[PET-MAD-S 1.6 (machine-learned potential)] rutile SnO2 (P42/mnm), +3% biaxial strain in the (001) plane: lowest zone-centre optic mode frequency (negative when imaginary) = 111.0 cm^-1
[SevenNet-l3i5 (machine-learned potential)] lead zirconium tin oxide (Pb2ZrSnO6) (P4/mmm, tetragonal): lowest zone-centre optic mode frequency (negative when imaginary) = -117.5 cm^-1
[PBE] cubic lithium bismuthide: lowest zone-centre optic mode frequency (negative when imaginary) = 156.1 cm^-1
[MACE-MPA-0 (machine-learned potential)] scandium chromium hydride (ScCrH2) (Pmmm, orthorhombic), [001] axis strained uniaxially by +2%: lowest zone-centre optic mode frequency (negative when imaginary) = 142.5 cm^-1